[RPBE on rescaled r2SCAN geometries] cubic Nb3Al (space group Pm-3n, cubic), freestanding nanowire (growth direction [110], diameter 0.92 nm), modeled as a periodic Al7Nb21 cell of 28 atoms (remark: functionals differ widely on its moments): DOS at EF = 0.764 states/(eV atom)
[DD-PBE0 on HSE06 geometries] AlN, strontium substituting for aluminum, charge +2, spin 3/2, about Cs symmetry, nucleus: N with 4 Al at 1.85 to 1.91 Å, 2.78 Å from the atom with the most spin, mean of 2 alike (remark: the ground state is unsure; the sign means little, as η is near 1): quadrupolar coupling constant CQ for nitrogen-14 = 0.11 MHz
[r2SCAN with half a core hole] amorphous indium gallium oxide with an atomic In:Ga ratio of 2:1, O atom (neighbours Ga at 1.86 Å (which has 4 O), In at 2.11 Å (5 O), In at 2.29 Å (6 O), In at 2.39 Å (7 O)), melt-quench model no. 8, without defects, 1 eV smearing, energy calibration from the experimental ZnO peak position (remark: not checked against measurements; a learned potential made the glass): σ_peak (O K-edge absorption, 1st of 3 peaks) = 1.04 Mb, absolute height of the 2nd of 3 peaks in the oxygen K-edge absorption spectrum = 0.92 Mb, O K-edge absorption cross section at the 3rd of 3 peaks = 0.56 Mb
[B3LYP-D4/C-PCM] peroxyacetic acid/HF oxidation of the Si-Si bond in the silicon cluster model SiH(SiH3)(OH)-SiH3, in water, 3 additional explicit water molecules, 1 M preassociated etchant, stepwise oxidation (remark: this method missed its lab check): increase in Gibbs energy at 25 °C across the pair of points setting the barrier in ωB97M-V = 73.8 kJ/mol
[RPBE//rev-vdW-DF2] the reaction Ru(dmbd)(CO)3* → Ru(CH3C(CH)C(CH2)CH3)(CO)3* + H* on Ru(10-15), dmbd: 2,3-dimethylbutadiene (remark: it probably has a faster way to split): barrier height from the adsorbed reactant to the transition state = 0.60 eV, transition-state energy relative to the gas-phase reactant = -1.29 eV
[HSE06 on r2SCAN geometries] amorphous indium gallium oxide with an atomic In:Ga ratio of 1:5, In atom (bonded to 6 O at 2.08 to 2.28 Å), quenched, defect-free, sample ID 7 (remark: such values missed their lab check, which had only other elements; a learned potential made the glass): ¹¹⁵In NMR quadrupolar coupling parameter C_Q = 109 MHz
[r2SCAN+rVV10] perovskite CaTiO3 with 1 La and 1 Li both substituting for Ca per 8 formula units, most stable of the arrangements considered, mechanically free, symmetry Pm (remark: not checked against measurements): effective coordination number (ECN) of lanthanum = 8.1, maximum deviation of lanthanum from its ideal crystallographic position = 0.24 angstrom, mean distance between lithium and its coordinating neighbours = 2.088 angstrom, length of the shortest bond to any lithium atom = 2.059 angstrom, effective coordination number (ECN) of lithium = 3.9, maximum deviation of lithium from its ideal crystallographic position = 0.61 angstrom
[r2SCAN+rVV10//rev-vdW-DF2] surface dissociation step CH3CNCH3* + * → CH3CNCH2* + H* on Co/Si-terminated CoSi2(110) (remark: the same calculation in rev-vdW-DF2 missed its lab check): barrier height from the adsorbed reactant to the transition state = 1.10 eV
[HSE06 hybrid DFT] rutile TiO2, nickel substituting for titanium, charge +2, spin 1, about Cs symmetry, nucleus: Ni with 6 O at 1.85 to 1.87 Å, part of the defect, 1.86 Å from the atom with the most spin (remark: transition-metal guests' couplings missed their lab check; a lower, rearranged state exists; the ground state is unsure; the orbital term is left out, and may be large): ⁶¹Ni anisotropic hyperfine interaction constant b (A∥ = a + 2b) = -1.01 MHz
[r2SCAN meta-GGA] amorphous multicomponent oxide with In, Ga and Zn cations in a mole ratio of 1:1:4, Zn atom (bonded to 4 O; 3.64 Å from the defect) (the lower in shift of 2 such) at interstitial H (charge -1; as a hydroxyl; nearest metals Ga at 2.4 Å, Ga at 2.6 Å, Ga at 2.6 Å, Zn at 2.7 Å and Zn at 2.8 Å) (remark: not checked against measurements; a learned potential made the glass; it may ionize in a larger cell; metals trap two of the electrons, and in HSE06 such forms are almost never as stable as charge +1; includes a lasting rearrangement of the glass; without the cell's charged background, about 0.2 eV higher per unit of positive charge; with the core hole its sign may differ): Zn 1s binding energy shift in the initial-state approximation, relative to the Zn mean in the pristine film = -0.14 eV, Zn 1s binding energy shift without final-state effects, relative to the same atom in the absence of the defect = -0.19 eV
[DLPNO-CCSD(T)/CBS//B3LYP-D4 plus ωB97M-V/SMD solvation] splitting of the silicon model compound Si(SiH3)(OH)2-SiH3 at the Si-Si bond by the F⁻ anion in water, 2 additional explicit water molecules, 1 M etchant, associative mechanism (remark: this method missed its lab check): overall free-energy barrier ΔG‡ (25 °C, largest climb from the reactants or any earlier minimum) = 35.7 kJ/mol, log10 k (Eyring, per bond, k in s⁻¹, 25 °C, 1 M etchant) = 6.5
[LAK on r2SCAN geometries] amorphous InGaZnO4 of low density (5.24 g/cm³), Ga atom (bonded to 4 O; 3.54 Å from the defect) at an O vacancy holding one H (charge -1; as H on metal; the missing O was bonded to 2 In and 1 Zn; nearest metals In at 1.5 Å, In at 1.8 Å, Zn at 2.1 Å, Ga at 3.3 Å and Zn at 3.5 Å) (remark: such values missed their lab check; a learned potential made the glass; it may ionize in a larger cell; metals trap two of the electrons, and in HSE06 such forms are almost never as stable as charge +1): C_Q (e²qQ/h) of ⁷¹Ga = -21.3 MHz
[HISS] GaN, complex formed by magnesium substituting for gallium and zinc substituting for gallium, N↑ − N↓ equivalent to 1 μB at q = -1 and 0 μB at q = -2 (remark: the pair isn't bound at some charges): generalised configuration coordinate offset ΔQ between the -1 and -2 charge states = 1.91 amu^½ Å, maximum ionic displacement between the -1 and -2 charge states = 0.15 angstrom
[PBEsol on HSE06 geometries] GaAs, complex formed by a gallium-on-arsenic antisite defect and tellurium substituting for arsenic, charge 0, spin 1/2, about Cs symmetry, nucleus: As with 4 Ga at 2.45 to 2.46 Å, 4.1 Å from the atom with the most spin, mean of 2 alike (remark: the isotropic part lacks core polarization; in a test radical the isotropic part was over 25% off the all-electron value): ⁷⁵As isotropic hfcc = 20.9 MHz, ⁷⁵As anisotropic hyperfine constant b (A∥ = a + 2b) = 13.0 MHz
[RPBE//rev-vdW-DF2] C2H5-precovered Mo(110) (3.6 C2H5 per nm²) with adsorbed MoO2I2, lateral cell area: 1.12 nm² (remark: the same calculation in rev-vdW-DF2 missed its lab check on clean surfaces): ΔE_ads (negative for stable adsorption) = -2.54 eV
[HISS] Ga vacancy near the pseudomorphic Al0.5Ga0.5N/GaN(0001) interface, GaN side of interface 1, 1.0 Å in, Ga-face GaN(0001) in contact with Al0.5Ga0.5N, bonded to 4 N, EF at VBM of GaN, against α-Ga (remark: one site in one model; a hybrid's energy for a metal is a doubtful reference; not checked against measurements): formation energy (q = 0) = 7.94 eV, formation energy (q = -1) = 9.72 eV, formation energy (q = -2) = 12.00 eV, formation energy (q = -3) = 14.71 eV
[r2SCAN+rVV10//rev-vdW-DF2] adsorbed Hf(NH2)F2 on Hf/N-terminated HfN(100) (remark: the same calculation in rev-vdW-DF2 missed its lab check): formation energy referenced to solid Hf and gas-phase HF, NH3 and H2 = -6.52 eV
[transition-state theory with Eckart tunneling on ωB97M-V//ωB97X-D3(BJ)] reaction of Hf(CH3O)Cl3 with CH3OH to form Hf(CH3O)2Cl2 and HCl in the gas phase (remark: this method missed its lab check on rates): decadic logarithm of the reaction rate constant in cm³ per molecule per second at 100 °C in the high-pressure limit = -15.2, decadic logarithm of the reaction rate constant in cm³ per molecule per second at 200 °C in the high-pressure limit = -14.9, decadic logarithm of the reaction rate constant in cm³ per molecule per second at 300 °C in the high-pressure limit = -14.8, decadic logarithm of the reaction rate constant in cm³ per molecule per second at 400 °C in the high-pressure limit = -14.6
[r2SCAN meta-GGA] cubic RuSi (space group Pm-3m, cubic), (123)[11-1] shear loading, all other σij = 0 (remark: this method missed its lab check; in r2SCAN an instability sets in before the peak): ideal shear strength (ISS) taken as the first peak in true stress = 19.5 GPa, theoretical shear strength normalised by the shear modulus = 0.152
[r2SCAN+rVV10] bare TiN(100), N atom (bonded to 2 C and Si, and to Ti of the surface) of intact adsorbed SiH3(NMe2), coverage 0.86 per nm²: r(N-C) = 1.47 angstrom, r(N-Si) = 1.80 angstrom, adsorbate–surface N–Ti bond length = 2.45 angstrom, height above the topmost non-hydrogen atom of the adsorbate-free surface = 2.3 angstrom
[r2SCAN meta-GGA] cubic Rh (space group Fm-3m, cubic), calcium on a lattice site (remark: not checked against measurements): E_sol(Ca) vs. bulk Ca = 0.37 eV
[DD-r2SCAN] Si, complex formed by tin on a lattice site and a nickel interstitial, N↑ − N↓ equivalent to 1 μB at q = +1 and 0 μB at q = 0 (remark: the pair isn't bound at some charges; such values missed their lab check): vertical optical emission energy, conduction band to defect, charge +1 before capture = 0.97 eV, vertical absorption energy for exciting an electron from the defect at charge 0 to the conduction band = 1.13 eV, vertical photoionization energy for hole emission from charge state +1 = 0.18 eV
[rev-vdW-DF2] single Zn atom adsorbed on clean RuAl(110) (remark: the same calculation in r2SCAN+rVV10 missed its lab check on metal adatoms): E_ads (vs. isolated atom, negative = bound) = -1.585 eV
[r2SCAN on HSE06 geometries] θ-Al2O3 (space group C2/m), Mg on Al's site next to a vacancy of O, charge 0, spin 1/2, on the O site with 3 Al at a mean 1.83 Å and the Al site with 6 O at a mean 1.93 Å, about C1 symmetry, nucleus: Al with 5 O at 1.85 to 1.91 Å, 3.45 Å from the atom with the most spin (remark: this charge is never the stable one; the isotropic part lacks core polarization): isotropic hyperfine parameter a for ²⁷Al = 46.6 MHz, b(²⁷Al) = (A∥ − A_iso)/2 = 5.77 MHz